Simulation summary

At the r²SCAN+rVV10//rev-vdW-DF2 level, the reaction Al(CH3)3* → Al(CH3)2* + CH3* on Mo(321) precovered with 5.4 Al per nm² (1.11 nm² cell) (remark: the same calculation in rev-vdW-DF2 missed its lab check on clean surfaces' barriers; the barrier may be too low, as DFT didn't follow the whole path) shows an energy of the transition state relative to the gas-phase reactant of -1.83 eV.

According to r2SCAN, a Be-on-Ga substitution paired with a Si-on-Ga substitution in wurtzite gallium nitride (charge 0, Cs symmetry, atom: the defect's Si, with 4 N as neighbours) has an on-site force constant (stiffest axis, with all other atoms held) of 32.0 eV/Å², an on-site force constant (middle axis, with all other atoms held) of 29.3 eV/Å² and an on-site force constant (softest axis, with all other atoms held) of 26.7 eV/Å².

According to r2SCAN, a Ga atom (bonded to 4 O; 3.75 Å from the defect) at an O vacancy holding one H (charge +1; as H on metal; the missing O was bonded to 1 In and 2 Ga; nearest metals Ga at 1.6 Å, In at 2.1 Å, Ga at 2.1 Å, In at 3.5 Å and Ga at 3.7 Å) in amorphous In-Ga mixed oxide with a molar In-to-Ga ratio of 1:1 (remark: not checked against measurements; a learned potential made the glass; without the cell's charged background, about 0.2 eV higher per unit of positive charge; with the core hole its sign may differ) has an initial-state Ga 1s binding-energy shift (relative to its element's mean in the defect-free film) of -0.11 eV and an initial-state Ga 1s binding-energy shift (relative to the same atom without the defect) of -0.04 eV.

According to r2SCAN, vacancy-mediated Co diffusion in RhSi (rhodium silicide) (space group Pnma) (Si-site species + V_Si pair, cell setting with b < a < c) has a Bader charge of Co (at the transition state) of 0.25 e, a magnetic moment of Co (at the transition state) of 2.05 μB, a relaxation volume (at the transition state) of -1.1 Å³, a shortest Co-Si distance (at the transition state) of 2.24 Å and a shortest Co-Rh distance (at the transition state) of 2.45 Å.

According to r²SCAN molecular dynamics, a recoil event initiated on the phosphorus sublattice of InP (indium phosphide) (space group F-43m) (4-fold coordinated by In, 144 atoms in the cell, 0 K, knock-on direction ≈3° from [100] and 52° from an outward bond vector, In atom 4.5 Å ahead and 1.9 Å off that line) (remark: not checked against measurements; from the kinematics of one head-on collision with a free atom) has a minimum H ion energy to give the threshold recoil (for any lasting damage) of 85.2 eV, a minimum He ion energy to give the threshold recoil (for any lasting damage) of 25.7 eV, a minimum B ion energy to give the threshold recoil (for any lasting damage) of 13.6 eV, a minimum F ion energy to give the threshold recoil (for any lasting damage) of 11.0 eV, a minimum Ar ion energy to give the threshold recoil (for any lasting damage) of 10.6 eV and a minimum As ion energy to give the threshold recoil (for any lasting damage) of 12.6 eV.

At the HSE06 level, an O vacancy near the interface of Al2SiO5 on GaN(0001) (5.0 Å into the amorphous Al2SiO5 from interface 1, the Ga face, (0001), of GaN against Al2SiO5, at a site bonded to 2 Al + 1 Si) (remark: one site in one model) shows a net spin moment (charge state +1) of 1 μB, a shortest distance across the vacancy, Si-Al (charge state +1) of 3.97 Å and a largest Hirshfeld spin of one atom, on Si (charge state +1) of 0.58 μB.

According to r²SCAN on r²SCAN+rVV10 geometries, the reaction Mg-O + NH3 → Mg-NH2 + H-O of one molecule with one Mg-O bond in amorphous CaMgSi2O6 (at one 1.99 Å bond picked as typical, with the attacked Mg bonded to 5 O, and the leaving O to 1 Si, 1 Mg and 1 Ca at angles of 101° and 114° to the bond) (remark: barely checked against measurements; a learned potential made the glass; other bonds change too; probably about 0.2 eV too low, to judge by coupled cluster on molecules; the search is unsure in glasses with a metal; includes the molecule's move from another atom, where it may react more easily; the product is barely a minimum) has an activation barrier (from the molecule's lowest state beside the bond) of 1.99 eV.

According to r2SCAN, vacancy-mediated Os diffusion in MoC (molybdenum monocarbide) (space group P-6m2) (substitutional on the C site, paired with a C vacancy, chemical potentials limited by the elemental phases or spontaneous vacancy formation, competing compounds neglected) (remark: this method missed its lab check; diffusion in real samples may be far faster) has an activation energy of diffusion with equilibrium vacancies (Mo-rich) of 3.62 eV and an activation energy of diffusion with equilibrium vacancies (C-rich) of 4.05 eV.

According to r2SCAN, a Rh-on-C substitution in TaC (tantalum carbide) (space group Fm-3m) has a Bader charge of Rh of -1.37 e, a magnetic moment of Rh of 0 μB, a relaxation volume of 12.8 Å³, a shortest Rh-Ta distance of 2.45 Å and a shortest Rh-C distance of 3.18 Å.

At the ωB97M-V//ωB97X-D3(BJ) level, the gas-phase dissociation SbH(tBu)2 → Sb(tBu)2 + H (remark: not checked against measurements) shows a bond dissociation energy at 0 K of 2.83 eV.

At the r²SCAN+rVV10 level, the reaction Si-O + CH3OH → Si-OCH3 + H-O of one molecule with one Si-O bond in borophosphosilicate glass with three B and two P to 14 Si (modelled as Si28B6P4O75) (at one 1.64 Å bond picked for a low product, with the attacked Si bonded to 4 O, and the leaving O to 1 P and 1 Si at an angle of 137° to the bond) (remark: this method missed its lab check on reaction energies; the glass is a bond-switching model) shows a free energy of reaction (each gas at 1 bar, 25 °C) of -0.16 eV, a free energy of reaction (each gas at 1 bar, 400 °C) of 0.48 eV and a free energy of reaction (each gas at 1 bar, 900 °C) of 1.30 eV.

At the CCSD(T)//ωB97X-D3(BJ) level, the gas-phase dissociative ionization e⁻ + ZrF4(NCMe) → ZrF4⁺ + MeCN + 2 e⁻ (NCMe: acetonitrile) (remark: not checked against measurements) shows a thermochemical threshold energy at 0 K of 14.90 eV.

According to HSE06 on r²SCAN geometries, an In atom (neighbours O at 2.11, 2.15, 2.18, 2.26, 2.27 and 2.51 Å; nearest metal In at 3.16 Å; 5.72 Å from the defect) at an O vacancy holding one H (charge 0; as H on metal; the missing O was bonded to 1 Ga and 2 Zn; nearest metals Zn at 1.8 Å, Ga at 1.9 Å, Zn at 2.0 Å, Zn at 2.7 Å and Zn at 3.3 Å) in glassy InGaZnO<sub>4</sub> (remark: not checked against measurements; a learned potential made the glass; it may ionize in a larger cell; this method's Ga and In couplings were 30 to 70% too small in two measured radicals; the isotropic part lacks core polarization; this form is never the stable one in HSE06) has an isotropic ¹¹⁵In hyperfine coupling of 17.6 MHz, a principal ¹¹⁵In hyperfine value (smallest in size) of 17.4 MHz, a principal ¹¹⁵In hyperfine value (middle in size) of 17.4 MHz and a principal ¹¹⁵In hyperfine value (largest in size) of 17.9 MHz.

At the PBE0-D3(BJ)/SMD//B3LYP-D4 level, the aqueous cleavage of the Ge-N bond of GeF3-NHGe(OH)3 (a cluster model of the oxidised surface of a nitride of Ge) by H2O2 (keeping its O-O bond) (3 further explicit waters, etchant at 1 mol/L, associative path) (remark: this method missed its lab check) shows a Gibbs energy of the reactant complex relative to the separated reactants (25 °C) of 16.8 kJ/mol, a Gibbs energy of the first transition state relative to the separated reactants (Ge-O forms, 25 °C) of 28.9 kJ/mol, a Gibbs energy of the first intermediate relative to the separated reactants (adduct, 25 °C) of -1.4 kJ/mol, a Gibbs energy of the second intermediate relative to the separated reactants (adduct, 25 °C) of -8.1 kJ/mol, a Gibbs energy of the third transition state relative to the separated reactants (2 H transfers, 25 °C) of -0.9 kJ/mol and a Gibbs energy of the third intermediate relative to the separated reactants (adduct, 25 °C) of -27.2 kJ/mol.

According to r²SCAN-D4/SMD//B3LYP-D4, the aqueous cleavage of the Si-O bond of Si(C(CH3)3)(OH)2-OSiH3 (a cluster model of a low-k film or a silane's monolayer) by acid hydrolysis with H3O⁺ (3 further explicit waters, etchant at 1 mol/L, associative path) (remark: this method missed its lab check; in ωB97M-V/SMD it lies below a neighboring minimum, so is no barrier from that side; probably too high, as the hydronium must stay beside the bond) has a Gibbs energy of the second transition state relative to the separated reactants (Si-O breaks, 25 °C) of 98.8 kJ/mol.

According to PW6B95-D3(BJ)//ωB97X-D3(BJ), an intermediate of the gas-phase reaction Ru(C2H5)Cp(CO)2 + Si(OH)(OSiH3)3 → Ru(C2H5)(OH)(CO)2 + Si(OSiH3)3(cyclo[CHCHCHCHCH]) (singlet, with both the old and the new bonds; second reactant: a molecular model of a lone silanol; surface modeled: silica) (remark: not checked against measurements) has an enthalpy at 298 K relative to the separated reactants of 122.7 kJ/mol.

At the LDA level, ferroelectric orthorhombic Hf<sub>0.5</sub>Zr<sub>0.5</sub>O<sub>2</sub> (space group Pca21) with 6.25% of the anion sites occupied by Se (0 GPa, Hf<sub>16</sub>Zr<sub>16</sub>O<sub>60</sub>Se<sub>4</sub> quasirandom supercell, single configuration) (remark: not checked against measurements) shows a mean optical permittivity of 6.11.

According to RPBE//rev-vdW-DF2, HfH(NH)Cl* dissociation to HfH(NH)* + Cl* on the HfN(100) surface exposing both Hf and N (remark: this method puts whole depositions too far uphill) has a reaction energy (each species adsorbed separately) of 0.39 eV.

At the r2SCAN level, a B-on-Mg substitution paired with a Li-on-Mg substitution in MgO (magnesium oxide) (space group Fm-3m) (charge 0, Cs symmetry, local vibrational mode: the 2nd highest of 4) (remark: its lab check passed, but had no case like this) shows an isotope shift of the harmonic wavenumber (¹⁰B in place of ¹¹B at the defect's B) of 38.6 cm-1.

At the LAK on r²SCAN geometries level, an In atom (bonded to 4 O; to 5 O without the defect; 2.22 Å from the defect) at an O vacancy (charge 0; the missing O was bonded to 2 In and 1 Ga; nearest metals Ga at 1.5 Å, In at 1.7 Å, In at 2.2 Å, Ga at 3.3 Å and Ga at 3.5 Å) in non-crystalline In–Ga–Zn oxide with [In]:[Ga]:[Zn] = 1:1:2 (remark: such values missed their lab check, which had only other elements; a learned potential made the glass) shows a quadrupole coupling C_Q of ¹¹⁵In of 242 MHz.

According to rev-vdW-DF2, the reaction AlH2(Me-amd)* → AlH2* + Me-amd* on Al-terminated NiAl(100) (Me-amd: N,N'-dimethylacetamidinate) (remark: this method puts whole depositions too far uphill) has a reaction energy (each species adsorbed separately) of 0.18 eV.

At the binary-encounter-Bethe (BEB) theory on G0W0 levels//ωB97X-D3(BJ) level, gaseous AlBr3(C2H4) (name: tribromo(ethylene)aluminium) (remark: not checked against measurements) shows an electron energy at the peak of the ionization cross section of 62 eV.

According to r²SCAN+rVV10, one Y atom on free-standing monolayer 1T-TiS2 with one S vacancy in the upper face (remark: not checked against measurements) has a barrier to pass through the sheet from where it lands (from above) of 1.68 eV and a barrier to pass through the sheet from where it lands (from below) of 1.90 eV.

At the HSE06 ΔSCF on r²SCAN+rVV10 geometries level, a C atom (in C5HF6O2; bonded to 3 F and C; one of 2 alike) of reacted hexafluoroacetylacetone (enol) (split into C5HF6O2 (on Y) and H (on O)) on hydroxylated cubic bixbyite Y<sub>2</sub>O<sub>3</sub>(111) (3.1 bridging OH/nm²) (surface concentration Γ = 0.52 nm⁻²) (remark: not checked against measurements; other products may be lower; less sure, as electrons probably drifted into a level that the hole pulls down) shows a core-level C 1s binding-energy shift (relative to C bonded to 3 F and C in gaseous Hhfac, a mean over 2 such atoms) of -2.00 eV.